formula & symmetry & system & method & remark & result \\
\hline
Mn atom dissolved interstitially in amorphous HfSiO$_{4}$ & - & charge 0, mean over cells' lowest sites & DFT (r2SCAN) & this method missed its lab check; a learned potential made the glass & distance from Mn to its nearest atom 2.11 Å \\
Si & Fd-3m & interstitial Mn at the 90° Shockley partial, Burgers vector 1/6⟨112⟩, line along ⟨110⟩, glide plane (111), core structure: glide set, with the double-period reconstruction, one defect per 15.4 Å of line & DFT (r2SCAN) & - & distance from Mn to its nearest atom (in the bulk, charge +1) 2.42 Å; Löwdin charge of Mn (in the bulk, charge +1) 0.80 e; Hirshfeld moment of Mn (in the bulk, charge +1) 3.27 μB \\